Calculated properties

PBEsol predicts that Ga3PAs2 in P3m1 has a lattice constant a of 3.950 Å, a lattice constant c of 19.34 Å, a density of 4.957 g/cm³ and a mean distance to the nearest neighbour of 2.400 Å.
PBEsol predicts that CsKMgTe2 in P-4m2 has a static dielectric constant of 8.5.